- amorphous SiO2 with 4.1 OH per nm², carrying the product of O-H* + Ru(PhEt)(Et-chd) → O-Ru(PhEt)(Et-chd·H)*, reaction Ru(PhEt)(Et-chd·H)* + H2 → RuH(PhEt)* + Et-chd·H2, 1.45 nm² cell, gas at 10 Pa: transition-state theory on r2SCAN+rVV10 (remark: not checked against measurements; a higher saddle may lie on the way; a lower path may exist; one patch of a glass that a learned potential made; the precursor's own reaction is doubtful; the slab has a lower form) Arrhenius activation energy of the reaction from the adsorbed state (250 °C) 0.72 eV, log10 of the prefactor of the reaction from the adsorbed state in s⁻¹ (250 °C) 11.6, log10 of the rate constant of the reaction from the adsorbed state in s⁻¹ (250 °C) 4.6, log10 of the reverse rate constant in s⁻¹ (250 °C) 2.7, log10 of the reaction probability per collision (250 °C) -8.7
- pristine Ru(0001), reaction [C2H3O2]* + Ru(dmbd)(CO)3 → [C2H3O2]Ru(dmbd)(CO)2* + CO (Ru(dmbd)(CO)3 = tricarbonyl(2,3-dimethylbutadiene)ruthenium) at a full inhibitor layer of acetic acid (bound by AcOH → C2H3O2* + ½ H2; 7.6 per nm²), 1.57 nm² periodic slab, gas held at 10 Pa: transition-state theory on rev-vdW-DF2//r2SCAN+rVV10 (remark: not checked against measurements; an unconfirmed saddle; with estimated vibrations) Arrhenius activation energy of the reaction from the adsorbed state (250 °C) 2.37 eV, log10 of the rate constant of the reaction from the adsorbed state in s⁻¹ (250 °C) -11.1, log10 of the reverse rate constant in s⁻¹ (250 °C) 10.9, log10 of the reaction probability per collision (250 °C) -27.2
- amorphous Al2O3 with 7.2×10¹⁴ OH/cm², reaction W(CO)6 → W(CO)5* + CO at a full inhibitor layer of (dimethylamino)trimethylsilane (bound by SiMe3(NMe2) + H* → SiC3H9* + C2H7N; 2.7 per nm²), less one molecule per cell,, 1.11 nm² periodic slab, gas held at 10 Pa: transition-state theory on r2SCAN+rVV10 (remark: not checked against measurements; one patch of a glass that a learned potential made; the slab has a lower form; with estimated vibrations) Arrhenius activation energy of the reaction from the adsorbed state (250 °C) 1.44 eV, log10 of the prefactor of the reaction from the adsorbed state in s⁻¹ (250 °C) 11.2, log10 of the rate constant of the reaction from the adsorbed state in s⁻¹ (250 °C) -2.7, log10 of the reverse rate constant in s⁻¹ (250 °C) 2.8, log10 of the reaction probability per collision (250 °C) -13.6
- amorphous Si3N4 with 4.3 NH2 and 4.3 NH per nm², reaction N-H* + Hf(NO3)4 → N-Hf(NO3)3* + HNO3, 1.16 nm² cell, gas at 10 Pa: transition-state theory on r2SCAN+rVV10 (remark: this method missed its lab check on sticking probabilities; crowded by its periodic images; its edge-sharing tetrahedra may be unusually reactive; one patch of a glass that a learned potential made; the slab has a lower form) Arrhenius activation energy of the reaction from the adsorbed state (250 °C) 1.05 eV, log10 of the prefactor of the reaction from the adsorbed state in s⁻¹ (250 °C) 12.2, log10 of the rate constant of the reaction from the adsorbed state in s⁻¹ (250 °C) 2.1, log10 of the reverse rate constant in s⁻¹ (250 °C) 11.8, log10 of the reaction probability per collision (250 °C) -0.7
- pristine TiN(100), reaction thiophene → C4H3S* + H* (by C-H scission, on the surface's metal atoms), 1.16 nm² periodic slab, gas held at 10 Pa: transition-state theory on r2SCAN+rVV10 (remark: this method missed its lab check on sticking probabilities) Arrhenius activation energy of the reaction from the adsorbed state (250 °C) 1.72 eV, log10 of the prefactor of the reaction from the adsorbed state in s⁻¹ (250 °C) 14.7, log10 of the rate constant of the reaction from the adsorbed state in s⁻¹ (250 °C) -1.8, log10 of the reverse rate constant in s⁻¹ (250 °C) 5.2, log10 of the reaction probability per collision (250 °C) -8.0
- bare W(110), reaction [C5H7O2]* + WCl5 → Cl* + [C5H7O2]WCl4* at a full inhibitor layer of acetylacetone (enol) (bound by Hacac → C5H7O2* + ½ H2; 2.7 per nm²), 1.48 nm² cell, gas at 10 Pa: transition-state theory on rev-vdW-DF2//r2SCAN+rVV10 (remark: not checked against measurements; from a constrained structure, not a true saddle; the adsorbed precursor is ionized, so this holds only at about one per cell; the top may be a constrained point on the way into the layer; with estimated vibrations) Arrhenius activation energy of the reaction from the adsorbed state (400 °C) 1.05 eV, log10 of the rate constant of the reaction from the adsorbed state in s⁻¹ (400 °C) 4.8, log10 of the forward rate per site in s⁻¹, ignoring the reverse reaction (400 °C) -4.8
- pristine Mo(110), reaction Ru(EtCp)2 → C14H17Ru* + H* (by C-H scission; Ru(EtCp)2 = bis(ethylcyclopentadienyl)ruthenium) at a full inhibitor layer of 3-hexyne (bound by hexyne → C6H9* + ½ H2; 3.3 per nm²), less one molecule per cell,, 1.54 nm² periodic slab, gas held at 10 Pa: transition-state theory on rev-vdW-DF2//r2SCAN+rVV10 (remark: not checked against measurements; with estimated vibrations) Arrhenius activation energy of the reaction from the adsorbed state (250 °C) 0.40 eV, log10 of the rate constant of the reaction from the adsorbed state in s⁻¹ (250 °C) 9.1, log10 of the reverse rate constant in s⁻¹ (250 °C) 3.2, log10 of the reaction probability per collision (250 °C) -4.4
- amorphous HfO2 with 6.7 OH per nm², reaction O-H* + MoCl5 → O-MoCl4* + HCl at a full inhibitor layer of acetylacetone (enol) (bound by Hacac + OH* → C5H7O2* + H2O; 3.3 per nm²), less one molecule per cell,, 1.19 nm² cell, gas at 10 Pa: transition-state theory on rev-vdW-DF2//r2SCAN+rVV10 (remark: not checked against measurements; one patch of a glass that a learned potential made; with estimated vibrations) Arrhenius activation energy of the reaction from the adsorbed state (400 °C) 0.68 eV, log10 of the rate constant of the reaction from the adsorbed state in s⁻¹ (400 °C) 7.0, log10 of the reverse rate constant in s⁻¹ (400 °C) 6.7, log10 of the reaction probability per collision (400 °C) -5.3